Simulation summary

* LaPt2Si (R-3m): DFT (PBEsol) cell volume per atom 20 Å³/atom
* Ti2HfMg (Pmm2), P = 8 GPa: DFT (PBEsol) cell volume per atom 17 Å³/atom
* vacancy-ordered double perovskite rubidium hexabromostannate(IV), P = 4 GPa: DFT-LDA cell volume per atom 27 Å³/atom
* GaB4N3P2 (R3m), (0001)-plane biaxial strain: +2%: DFT (PBEsol) cell volume per atom 10 Å³/atom
* Fe17Y2B3 (R-3m): DFT (PBE) cell volume per atom 12 Å³/atom
* Zr2AlC MAX phase (P63/mmc), at 3 GPa: DFT (PBE) cell volume per atom 17 Å³/atom
* Ti2YLaO6 (P4/mmm), P = 3 GPa: MACE-MPA-0 (machine-learned potential) cell volume per atom 12 Å³/atom
* Al2Mo3Ti3C4 (P-3m1): DFT (PBEsol) cell volume per atom 12 Å³/atom